Computed values

Calculations on Rb3Ca2PaTe6 in C2/m with r2SCAN+rVV10 yield a calcium electric field gradient (Vzz) of 0.28 ×10²¹ V/m², an electric field gradient asymmetry η at the calcium nucleus of 0.40, a Ca quadrupolar coupling magnitude of 0.275 MHz, a highest Ca NQR frequency of 0.058 MHz, a protactinium electric field gradient (Vzz) of 1.98 ×10²¹ V/m² and an electric field gradient asymmetry η at the protactinium nucleus of 0.24. With HSE06, we obtain for Na2TlYCl6 in R-3 a calculated Eg of 5.44 eV. With r2SCAN, we obtain for hexagonal GdInO3 a bulk modulus of 154 GPa. With r2SCAN, we obtain for Sr2Pt3In4 in P-62m a Pt 5d PDOS per atom integrated over occupied states of 9.2, a centroid of the occupied Pt 5d PDOS (EF = 0) of -3.10 eV, an In 5s PDOS per atom integrated over occupied states of 1.3, a centroid of the occupied In 5s PDOS (EF = 0) of -5.71 eV, an In 5p PDOS per atom integrated over occupied states of 2.2 and a centroid of the occupied In 5p PDOS (EF = 0) of -3.00 eV.